Q: What does r²SCAN give for ordered Sn₀.₁₂₅Ge₀.₁₂₅Si₀.₇₅O₂ (C2/m, No. 12) (remark: doubtful: it includes the strain energy of another functional's geometry)?
A: The mixing energy relative to GeSi₃O₈ and SnSi₃O₈ in the P2/m structure is 5.993 meV per atom.